{"compound": "Mg3SbAs", "space_group": "C2/m", "method": "PBE+D3(BJ)", "hole effective mass mh* harmonically averaged over directions [m_0]": 0.160}
{"compound": "Ga2AlInO6", "space_group": "Cm", "method": "PBE", "remark": "doubtful", "hole effective mass mh* harmonically averaged over directions [m_0]": 4.309}
{"compound": "In2SiGeO7", "space_group": "Cm", "method": "PBEsol+D3(BJ)", "hole effective mass mh* harmonically averaged over directions [m_0]": 1.908}
{"compound": "Cs2TiBrI2Cl3", "space_group": "Cm", "method": "optB88-vdW", "hole effective mass mh* harmonically averaged over directions [m_0]": 0.637, "Cs2TiBrI5–Cs2TiBrCl5 mixing energy (I4mm endmembers as reference) [meV atom⁻¹]": 19.61}
{"compound": "Ga6P5As", "space_group": "C2", "method": "PBE", "hole effective mass mh* harmonically averaged over directions [m_0]": 0.176, "Hill-averaged shear modulus GH [GPa]": 49.48, "VRH-averaged elastic modulus E [GPa]": 121.3}
{"compound": "MgCdTeSe", "space_group": "I2_12_12_1", "method": "PBEsol", "hole effective mass mh* harmonically averaged over directions [m_0]": 0.300, "MgCdTe2–MgCdSe2 mixing energy (I-42d endmembers as reference) [meV atom⁻¹]": 14.51}
{"compound": "In4Al4P4Sb3As", "space_group": "R3m", "method": "PBE", "remark": "doubtful: the gap is so narrow that the bands may be inverted", "hole effective mass mh* harmonically averaged over directions [m_0]": 0.108}
{"compound": "boron nitride", "space_group": "P-6m2", "system": "nanosheet, 2 layers", "method": "LDA", "hole effective mass mh* harmonically averaged over directions [m_0]": 1.272}
{"compound": "W2SSe3", "space_group": "C2/m", "system": "nanosheet, 1 layer", "method": "LDA", "hole effective mass mh* harmonically averaged over directions [m_0]": 0.442}
{"compound": "AlGa5As4Sb2", "space_group": "P1", "method": "r²SCAN+D3(BJ)", "hole effective mass mh* harmonically averaged over directions [m_0]": 0.115}
{"compound": "Y2AsPO8", "space_group": "I-4m2", "method": "LDA", "hole effective mass mh* harmonically averaged over directions [m_0]": 2.916, "Hill-averaged shear modulus GH [GPa]": 60.39, "VRH-averaged elastic modulus E [GPa]": 160.7, "frequency of the highest optical mode at Γ in the computed cell [cm^-1]": 1027, "ν_VRH": 0.330, "longitudinal wave velocity of the polycrystalline aggregate [km s⁻¹]": 7.126}
{"compound": "Hf2SnS6", "space_group": "C2/m", "system": "nanosheet, 2 layers", "method": "rev-vdW-DF2", "hole effective mass mh* harmonically averaged over directions [m_0]": 0.408}
{"compound": "SnGe2O6", "space_group": "C2", "method": "PBE", "remark": "doubtful", "hole effective mass mh* harmonically averaged over directions [m_0]": 5.087}
{"compound": "beta-GaS", "space_group": "P63/mmc", "method": "LDA", "hole effective mass mh* harmonically averaged over directions [m_0]": 0.359}
{"compound": "portlandite CaH2O2", "system": "nanosheet, 3 layers", "method": "GLLB-SC", "hole effective mass mh* harmonically averaged over directions [m_0]": 1.665}
{"compound": "ScInGa2O6", "space_group": "R3", "method": "vdW-DF-cx", "remark": "doubtful", "hole effective mass mh* harmonically averaged over directions [m_0]": 2.041}